GGA-PBEsol predicts that TaNiPt (Amm2) (1 + 1 superlattice) has an electronic DOS in a window of about ±0.4 eV centered on the Fermi energy of 0.504 states/eV per atom.